Se1 Sn1 Te1, free-standing 2D crystal, +3% equibiaxial in-plane strain by SCAN → electron affinity 5.7 eV
reidite (ZrSiO4) (I41/a, No. 88) by MS-PBEl → onset of strong absorption (10 per μm) 4.776 eV, reflectance at 589 nm 12.73 %, refractive index at 589 nm 2.109, extinction coefficient at 589 nm 0.000, refractive index at 193 nm 2.589, extinction coefficient at 193 nm 0.605 [experiment: ZrSiO4 (zircon, I41/amd): refractive index 1.92 (at 589 nm, 293 K)]